Calculated properties

Formula & Space group & System & Theory & Remark & Result \\
\hline
δ-gallium(II) selenide & P63mc & -2% axial strain in the [11-20] direction & PBEsol+D3 & - & strain energy 2.858 meV per atom; σ_uniaxial (tensile > 0) -1.849 GPa \\
triclinic TaNbW2BC & P1 & - & r2SCAN meta-GGA & - & ρ 13.71 g/cm^3; ⟨dNN⟩ 2.156 Å; lattice constant a 5.746 Å; length of lattice vector b 5.748 Å; c 6.193 Å; average distance between C and its 6 nearest neighbours 2.167 Å \\
orthorhombic Ta2ZnAl & Amm2 & - & LDA (VWN) & - & density of states within about 0.2 eV of the Fermi energy 0.480 states/eV per atom; mean Fermi speed 3.808 10⁵ m/s \\
trigonal CGe7 & P3m1 & - & DFT (PBEsol) & - & minimum optical phonon frequency ω_min at the Γ point (imaginary modes negative) 49.88 cm-1 \\
monoclinic Sb3GaS4Te2 & Cm & - & r2SCAN meta-GGA & - & ρ 3.978 g/cm^3; ⟨dNN⟩ 2.471 Å; lattice constant a 12.68 Å; length of lattice vector b 3.715 Å; c 15.51 Å; ∠(a, c) of the conventional cell 110.7 ° \\
hexagonal LuInS2 & P63/mmc & - & DFT (PBEsol) & - & direction-averaged hole mass mh (harmonic mean) 0.269 m0; arithmetic mean of the Voigt and Reuss shear moduli 29.48 GPa; VRH Young's modulus 73.87 GPa; C11 86.61 GPa; C12 26.43 GPa \\
trigonal Ti6O & P-31m & (11-20) in-plane biaxial strain of -2% & HSE06 hybrid DFT & without LO-TO splitting & top zone-centre optical mode 541 cm-1 \\
rhombohedral PRhF6 & R-3 & - & HISS & - & maximum spin magnetic moment on a single atom 1.771 Bohr magnetons \\
monoclinic Ca2Au2Ag2Si3Ge & C2 & - & PET-MAD-S 1.6 (machine-learned potential) & - & transverse wave speed cT in a polycrystalline solid 2.290 km/s; Debye temperature from elastic constants 284.3 K \\
tetragonal Ag2MnPbTe4 & I-42m & - & r2SCAN meta-GGA & - & density of states within about 0.2 eV of the Fermi energy 0.411 states/eV per atom; spin polarization near the Fermi level 17.71 %; maximum spin magnetic moment on a single atom 4.317 Bohr magnetons \\
tetragonal TaCu2 & I4/mmm & - & r2SCAN meta-GGA & - & mean atomic volume 14 Å³ per atom \\
orthorhombic TaNb2P3 & Imm2 & - & r²SCAN+rVV10 & - & mean atomic volume 16 Å³ per atom \\
rhombohedral CsNbI6 & R-3m & - & HSE06 hybrid DFT & - & calculated Eg^dir 1.405 eV \\
monoclinic TaNbVSi6 & P2 & - & r²SCAN+SOC & - & mean atomic volume 14 Å³ per atom \\
orthorhombic LiAgCu & Imm2 & - & HSE06 hybrid DFT & doubtful & mean Fermi speed 10.82 10⁵ m/s \\
Ba2Sc2O5 & C2/m & - & r2SCAN meta-GGA & - & formation enthalpy -3.4 eV atom⁻¹ \\
orthorhombic SnGe5Si2 & Cmm2 & (001) in-plane biaxial strain of +3% & HISS+SOC & - & strain energy 18.61 meV per atom; avg. in-plane stress (+ = tension) 4.149 GPa \\
monoclinic Pb4Sn2S2TeSe3 & C2 & - & DFT (PBEsol) & doubtful: it relaxed to a cell whose proportions differ from the given one's by over 8% & largest normal-mode wavenumber at the simulation cell's Brillouin-zone center 181.5 cm-1; Pb2SnSSe2–Pb2SnSTe2 mixing energy (Imm2 endmembers as reference) 8.101 meV per atom \\
cubic manganese(II) hexafluorotitanate (MnTiF6) & Fm-3m & -1% axial strain in the [111] direction & HSE06 hybrid DFT & - & maximum spin magnetic moment on a single atom 4.473 Bohr magnetons; strain energy 0.205 meV per atom; σ_uniaxial (tensile > 0) -0.411 GPa \\
monoclinic Hf3S3Se2Te & Cm & - & rVV10 & - & arithmetic mean of the Voigt and Reuss shear moduli 21.06 GPa; VRH Young's modulus 52.21 GPa; νH 0.240 \\
rhombohedral LuScB2O6 & R-3 & -1% axial strain in the [0001] direction & DFT (PBEsol) & - & calculated band gap 4.5 eV \\
rhombohedral HfZrNbN2 & R3m & - & HSEsol & - & calculated band gap 0.0 eV \\
tetragonal NaScW2O8 & I-4 & - & DFT (PBEsol) & without LO-TO splitting & top zone-centre optical mode 896 cm-1 \\
rhombohedral Al5As2Sb3 & R-3m & (11-20) in-plane biaxial strain of -3% & r2SCAN meta-GGA & without LO-TO splitting & top zone-centre optical mode 301 cm-1 \\
orthorhombic ZnAlGaO4 & Imma & - & SCAN+rVV10 & - & mean atomic volume 10 Å³ per atom \\
rhombohedral MgCd4S3Te2 & R3m & - & MACE-MPA-0 (machine-learned potential) & - & mean atomic volume 30 Å³ per atom \\
GeSbTe3 & R3m & -0.8% uniaxial strain along [1-100] & DFT-LDA & without LO-TO splitting & top zone-centre optical mode 187 cm-1 \\
CaAl2SiGeO8 & P3 & - & evGW0@r²SCAN & - & calculated band gap 7.8 eV \\
rhombohedral BaSrTe2O8 & R-3 & - & HSE06 hybrid DFT & - & minimum optical phonon frequency ω_min at the Γ point (imaginary modes negative) -45.96 cm-1 \\
orthorhombic Ca2AgAuCu2Si4 & C222 & - & rev-vdW-DF2 & - & density of states within about 0.4 eV of the Fermi energy 0.312 states/eV per atom \\
trigonal Sn3SiO8 & P3 & - & HSE06 hybrid DFT & - & mean atomic volume 22 Å³ per atom \\
AgP2 & P21/c & +2% biaxial strain in the (100) plane & PET-OMat-S (machine-learned potential) & - & strain energy 4.876 meV per atom; avg. in-plane stress (+ = tension) 2.017 GPa \\